First-principles data

Calculations on the V_{O}× defect (site 1 of 2) in Al₃GaO₆ (R3) (relative to the pure elements, supercell of 40 atoms) with DFT-LDA (remark: doubtful: it includes the strain energy of another functional's geometry) yield a formation energy E_f of 7.40 eV.
Calculations on the V_{Al}× defect in NiAl (nickel monoaluminide) (R-3m) (Ni-rich environment, 32 atoms per supercell) with r²SCAN yield a formation energy E_f of 1.31 eV.
Calculations on the V_{Al}× defect (next to 1 Al and 3 S) in Al₂SeS (P-6m2) (biaxial ε∥ = +1.5%, (0001) plane in the ordered lattice's basis, cell size 32 atoms, μi at pure-element values) with SCAN (remark: doubtful: it includes the strain energy of another functional's geometry) yield a formation energy E_f of 3.05 eV.
Calculations on the V_{Ca}× defect (next to 1 Ba, 9 Ca and 2 Sr) in BaSrCa₈ (P4/m) (relative to the pure elements, supercell of 30 atoms) with GGA-PBEsol yield a formation energy E_f of 1.08 eV.